DFT results

crystal	symmetry	case	functional	remark	result
ordered ScIn0.75Ga0.25O3	P-1, no. 2	-	DFT (r2SCAN)	-	energy of formation -2.76 eV/atom
CdAlSbSe	R3m	-	PET-OMAD-S (machine-learned potential)	doubtful	mean lattice thermal conductivity at 300 K 7.054 W/(m K); lattice thermal conductivity across the c axis at 300 K 7.558 W/(m K); lattice thermal conductivity along the c axis at 300 K 6.046 W/(m K); mean lattice thermal conductivity at 300 K with a single isotope of each element 7.172 W/(m K)
CsRbK2Au2Sb2	Pm	-	r2SCAN-L	-	mean electron mass 0.44 m_e
chalcopyrite GaAgS2	-	-4.5% biaxial strain in the (001) plane, other dimensions held	optB88-vdW	-	energy relative to the unstrained cell 42.52 meV/atom; mean in-plane stress, positive in tension -7.485 GPa